Computed values

Compound; Symmetry; System; Method; Remark; Result; experiment
MgIn2SiN4; I-42m; (001) biaxial strain, ε_∥ = +2.4%, ε_⊥ = 0; MS0; -; mean electron mass 0.18 electron masses; -
ordered ZnS0.25Se0.75; Pmm2; -; r2SCAN+rVV10; -; energy of formation -0.87 eV per atom; -
Hf4GaGeSi2; P-6m2; -; DFT (LDA); -; density of states within about 0.2 eV of the Fermi level 0.385 states/eV per atom; -
NbWCo9Cu; R3m; -; DFT-PBEsol; -; volume 11.2 Å³ per atom; -
Hf2NbS5Te; Cm; -; DFT (LDA); -; density of states within about 0.2 eV of the Fermi level 0.404 states/eV per atom; -
NaSrHfNbO6; F-43m; -; MS2; doubtful: it includes the strain energy of another functional's geometry; energy of formation -2.97 eV per atom; -
RbAmO2F2; R-3m; biaxial ε_∥ = +0.75%, (11-20) plane; DFT-HSE06; -; net moment 0.67 μB per atom; -
Nb6MoOs; Pmmm; -; MACE-MPA-0 (machine-learned potential); -; lowest optical phonon at the zone centre (negative if imaginary) 104.8 cm⁻¹; -
indium gallium zinc oxide; R3m; applied [11-20]–[1-100] shear of +3%; DFT-HSE06; -; "calculated smallest direct gap 2.964 eV; energy relative to the unstrained cell 2.101 meV/atom; shear stress 1.899 GPa"; unstrained InGaZnO4 (R-3m): band gap 3.5 eV (single crystal)
CoIrF6; P-3; -; DFT-PBEsol; -; energy of formation -1.53 eV per atom; -
monoclinic CoGe; C2/m; -; DFT-r2SCAN; -; energy of formation -0.06 eV per atom; -
9R-barium metasilicate; -; biaxial ε_∥ = -1.5%, (0001) plane; TM; -; mean electron mass 0.43 electron masses; -
LaZnIn; P63mc; -; OFR2; -; density of states within about 0.2 eV of the Fermi level 0.151 states/eV per atom; -
NbCr5; Cmmm; -; revTPSS; doubtful: it includes the strain energy of another functional's geometry; energy of formation 0.11 eV per atom; -
RhIn3; Pnma; at p = 4 GPa; DFT-r2SCAN; -; volume 20.0 Å³ per atom; -
VOCl; -; sheet, +4.8% biaxial strain in its plane; WC; -; net moment 0.67 μB per atom; -